| Formula | Symmetry | Functional | Result |
|---|---|---|---|
| BiScTe3 | R3m | r2SCAN+rVV10 | rms displacement of Bi along c at 298 K 0.130 Å; u<sub>rms</sub>,⊥c(Bi, 298 K) 0.106 Å; rms displacement of Sc along c at 298 K 0.107 Å; u<sub>rms</sub>,⊥c(Sc, 298 K) 0.100 Å; rms displacement of Te along c at 298 K 0.109 Å; u<sub>rms</sub>,⊥c(Te, 298 K) 0.100 Å |
| TeS<sub>2</sub> | C2 | r2SCAN+rVV10 | rms vibrational amplitude of Te in the a direction at 298 K 0.159 Å; b-axis RMS displacement of Te at 298 K 0.131 Å; rms displacement of Te along c at 298 K 0.109 Å; rms vibrational amplitude of S in the a direction at 298 K 0.163 Å; b-axis RMS displacement of S at 298 K 0.151 Å; rms displacement of S along c at 298 K 0.111 Å |